DFT results

When the gas-phase reaction Zr(CH2Ph)(NMe2)3 → Zr(NMe2)3 + CH2Ph is calculated with a collision-limit estimate on ωB97M(2)//PBE0-D3(BJ) (remark: not checked against measurements), the upper-limit estimate of log10(k_∞ / s⁻¹) at T = 200 °C is -11.5, the upper-limit estimate of log10(k_∞ / s⁻¹) at T = 300 °C is -6.0 and the upper-limit estimate of log10(k_∞ / s⁻¹) at T = 400 °C is -2.2.

When the gas-phase reaction Ru(CO)4(CNMe) → Ru(CO)3(CNMe) + CO (CNMe: methyl isocyanide) is calculated with a collision-limit estimate on PBE0-D3(BJ) (remark: not checked against measurements), the upper-limit estimate of log10(k_∞ / s⁻¹) at T = 200 °C is 2.9, the upper-limit estimate of log10(k_∞ / s⁻¹) at T = 300 °C is 5.6 and the upper-limit estimate of log10(k_∞ / s⁻¹) at T = 400 °C is 7.5.

When the gas-phase reaction Sn(NH2)(NMe2)3 → Sn(NH2)(NMe2)2 + NMe2 is calculated with a collision-limit estimate on r²SCAN-D4//PBE0-D3(BJ) (remark: not checked against measurements), the upper-limit estimate of log10(k_∞ / s⁻¹) at T = 200 °C is -0.3, the upper-limit estimate of log10(k_∞ / s⁻¹) at T = 300 °C is 3.3 and the upper-limit estimate of log10(k_∞ / s⁻¹) at T = 400 °C is 5.8.

When the gas-phase reaction AlMe2(acac) → AlMe(acac) + Me (acac: acetylacetonato) is calculated with a collision-limit estimate on CCSD(T)//PBE0-D3(BJ) (remark: not checked against measurements), the upper-limit estimate of log10(k_∞ / s⁻¹) at T = 200 °C is -21.8, the upper-limit estimate of log10(k_∞ / s⁻¹) at T = 300 °C is -14.7 and the upper-limit estimate of log10(k_∞ / s⁻¹) at T = 400 °C is -9.8.

When the gas-phase reaction Pt(PF3)3 → Pt(PF3)2 + PF3 is calculated with a collision-limit estimate on PBE0-D3(BJ) (remark: not checked against measurements), the upper-limit estimate of log10(k_∞ / s⁻¹) at T = 200 °C is 3.0, the upper-limit estimate of log10(k_∞ / s⁻¹) at T = 300 °C is 5.7 and the upper-limit estimate of log10(k_∞ / s⁻¹) at T = 400 °C is 7.6.

We ran a collision-limit estimate on CCSD(T)//PBE0-D3(BJ) on the gas-phase reaction Ge(iPr)Cl3 → GeCl3 + iPr (remark: not checked against measurements) and found that its upper-limit estimate of log10(k_∞ / s⁻¹) at T = 200 °C is -15.5, its upper-limit estimate of log10(k_∞ / s⁻¹) at T = 300 °C is -9.3 and its upper-limit estimate of log10(k_∞ / s⁻¹) at T = 400 °C is -5.0.

We ran a collision-limit estimate on ωB97M(2)//PBE0-D3(BJ) on the gas-phase reaction AlMeCl2(AsH3) → AlMeCl2 + AsH3 (remark: not checked against measurements) and found that its upper-limit estimate of log10(k_∞ / s⁻¹) at T = 200 °C is 11.9 and its upper-limit estimate of log10(k_∞ / s⁻¹) at T = 300 °C is 12.7.

We ran a collision-limit estimate on CCSD(T)//PBE0-D3(BJ) on the gas-phase reaction NbF5(py) → NbF5 + pyridine (py: pyridine) (remark: not checked against measurements) and found that its upper-limit estimate of log10(k_∞ / s⁻¹) at T = 200 °C is 3.5, its upper-limit estimate of log10(k_∞ / s⁻¹) at T = 300 °C is 6.1 and its upper-limit estimate of log10(k_∞ / s⁻¹) at T = 400 °C is 7.9.

We ran a collision-limit estimate on PBE0-D3(BJ) on the gas-phase reaction GeH3F → GeH2F + H (remark: not checked against measurements) and found that its upper-limit estimate of log10(k_∞ / s⁻¹) at T = 200 °C is -20.2, its upper-limit estimate of log10(k_∞ / s⁻¹) at T = 300 °C is -13.7 and its upper-limit estimate of log10(k_∞ / s⁻¹) at T = 400 °C is -9.1.

We ran a collision-limit estimate on ωB97M-V//PBE0-D3(BJ) on the gas-phase reaction MoO2Cl2(SMe2) → MoO2Cl2 + Me2S (remark: not checked against measurements) and found that its upper-limit estimate of log10(k_∞ / s⁻¹) at T = 200 °C is 12.5.

When the gas-phase reaction LaCl2(NH2) → LaCl2 + NH2 is calculated with a collision-limit estimate on ωB97M(2)//PBE0-D3(BJ) (remark: not checked against measurements), the upper-limit estimate of log10(k_∞ / s⁻¹) at T = 200 °C is -28.3, the upper-limit estimate of log10(k_∞ / s⁻¹) at T = 300 °C is -20.3 and the upper-limit estimate of log10(k_∞ / s⁻¹) at T = 400 °C is -14.7.

We ran a collision-limit estimate on CCSD(T)//PBE0-D3(BJ) on the gas-phase reaction ZnH(OMe) → ZnH + OMe (remark: not checked against measurements) and found that its upper-limit estimate of log10(k_∞ / s⁻¹) at T = 200 °C is -24.6, its upper-limit estimate of log10(k_∞ / s⁻¹) at T = 300 °C is -17.3 and its upper-limit estimate of log10(k_∞ / s⁻¹) at T = 400 °C is -12.1.